DFT results

[HSE06] hexagonal SrCu3Si2 (space group #194), (10-10) face, t_film = 7.0 Å: mean density of states in a window of roughly ±0.2 eV centred on EF = 0.332 states/eV per atom
[HSE06] orthorhombic Pd2Al (space group #62), (001) face, t_film = 7.8 Å: mean density of states in a window of roughly ±0.2 eV centred on EF = 0.261 states/eV per atom
[HSE06] monoclinic TiPt2Zn2 (space group #12): mean density of states in a window of roughly ±0.2 eV centred on EF = 0.345 states/eV per atom
[PBEsol] orthorhombic LuSn2 (space group #63), (001) face, t_film = 6.4 Å: mean density of states in a window of roughly ±0.2 eV centred on EF = 0.700 states/eV per atom
[PBEsol+SOC] tetragonal Pu2Pd2In (space group #127), (100) face, t_film = 3.7 Å (remark: not the ground state): mean density of states in a window of roughly ±0.2 eV centred on EF = 3.302 states/eV per atom, largest atomic spin magnetic moment = 5.022 μ_B
[HISS] MnFeB2 (space group Amm2), (010) surface, 8.7 Å film: mean density of states in a window of roughly ±0.2 eV centred on EF = 0.159 states/eV per atom, spin polarization near the Fermi level = 30.06 %, largest atomic spin magnetic moment = 3.858 μ_B
[r2SCAN] tetragonal ScPd5Ag2 (space group #139), (100) face, t_film = 4.0 Å: mean density of states in a window of roughly ±0.2 eV centred on EF = 0.391 states/eV per atom
[r2SCAN] hexagonal LaRhGe (space group #194), (11-20) face, t_film = 6.4 Å: mean density of states in a window of roughly ±0.2 eV centred on EF = 0.962 states/eV per atom
[PBEsol] monoclinic Ag4Zn2Ga5 (space group #12), (001) face, t_film = 12.6 Å (remark: doubtful): mean density of states in a window of roughly ±0.2 eV centred on EF = 0.305 states/eV per atom
[r2SCAN+rVV10] NbMoSe3Te (space group Pmn21), sheet, 1 layer: mean density of states in a window of roughly ±0.2 eV centred on EF = 0.761 states/eV per atom
[r2SCAN] monoclinic Mg4CuIn (space group #15), (010) face, t_film = 12.4 Å: mean density of states in a window of roughly ±0.2 eV centred on EF = 0.395 states/eV per atom
[r2SCAN] tetragonal CaRh2GaGe (space group #129): mean density of states in a window of roughly ±0.2 eV centred on EF = 0.376 states/eV per atom
[mBEEF] MgTiZn2 (space group Fm-3m), (110) surface, 4.5 Å film: mean density of states in a window of roughly ±0.2 eV centred on EF = 0.986 states/eV per atom
[HSE06] Fe6Co, (11-20) film, about 10 Å thick ({321} on the underlying cubic axes), with Mn for the outermost Fe: mean density of states in a window of roughly ±0.2 eV centred on EF = 0.332 states/eV per atom, spin polarization near the Fermi level = -31.99 %, largest atomic spin magnetic moment = 3.913 μ_B
[PBEsol] tetragonal La5SiTe4 (space group #87): mean density of states in a window of roughly ±0.2 eV centred on EF = 0.562 states/eV per atom
[optB88-vdW] monoclinic AuZn5 (space group #11), (010) face, t_film = 12.0 Å (remark: doubtful): mean density of states in a window of roughly ±0.2 eV centred on EF = 0.264 states/eV per atom